First-principles data

gaseous BMe2(NiPr2) (name: (diisopropylamino)dimethylborane) was studied in ωB97M-V//ωB97X-D3(BJ), where its cation relaxation energy (E_relaxed − E_neutral geometry) equals -0.66 eV.
gaseous SbMe2(NEt2) (name: (diethylamido)dimethylantimony) was studied in ωB97M-V//ωB97X-D3(BJ), where its cation relaxation energy (E_relaxed − E_neutral geometry) equals -0.51 eV.
gaseous Pd(NH2)(hfac) (name: amido(hexafluoroacetylacetonato)palladium) was studied in ωB97M-V//ωB97X-D3(BJ), where its cation relaxation energy (E_relaxed − E_neutral geometry) equals -0.81 eV and its change in anion energy upon geometry optimization from the neutral structure equals -0.58 eV.
Within ωB97M-V//ωB97X-D3(BJ), gaseous Sb(NHMe)3 (name: tris(methylamido)antimony) is found to have a cation relaxation energy (E_relaxed − E_neutral geometry) of -0.50 eV.
gaseous MnCp(C2H4)(CO)2 (name: dicarbonyl(cyclopentadienyl)(ethylene)manganese) was studied in ωB97M-V//ωB97X-D3(BJ), where its cation relaxation energy (E_relaxed − E_neutral geometry) equals -0.58 eV.
Within ωB97M-V//ωB97X-D3(BJ), gaseous SbCl2(NEtMe) (name: dichloro(ethylmethylamido)antimony) (remark: the ion is at best metastable) is found to have a cation relaxation energy (E_relaxed − E_neutral geometry) of -0.61 eV.
gaseous CrO2(OH)(OtBu) (name: (tert-butoxo)(hydroxo)dioxochromium) was studied in ωB97M-V//ωB97X-D3(BJ) (remark: the ion is at best metastable), where its cation relaxation energy (E_relaxed − E_neutral geometry) equals -0.75 eV.
Within ωB97M-V//ωB97X-D3(BJ), gaseous PH(NEt2)2 (name: bis(diethylamino)phosphine) is found to have a cation relaxation energy (E_relaxed − E_neutral geometry) of -0.77 eV.
Within ωB97M-V//ωB97X-D3(BJ), gaseous ZrPh(OMe)3 (name: trimethoxo(phenyl)zirconium) is found to have an E(cation, rearranged minimum) − E(cation, neutral geometry) of -0.87 eV.
gaseous SbCl3(OMe2) (name: trichloro(dimethyl ether)antimony) was studied in ωB97M-V//ωB97X-D3(BJ), where its cation relaxation energy (E_relaxed − E_neutral geometry) equals -0.63 eV and its change in anion energy upon optimization from the neutral structure to loosely bound fragments equals -1.60 eV.
gaseous Cu(nacnac)(PF3) (name: (N,N'-dimethyl-2,4-pentanediiminato)(trifluorophosphine)copper) was studied in ωB97M-V//ωB97X-D3(BJ), where its cation relaxation energy (E_relaxed − E_neutral geometry) equals -0.15 eV.
gaseous Y(OEt)3 (name: triethoxoyttrium) was studied in ωB97M-V//ωB97X-D3(BJ), where its cation relaxation energy (E_relaxed − E_neutral geometry) equals -0.72 eV and its change in anion energy upon geometry optimization from the neutral structure equals -0.19 eV.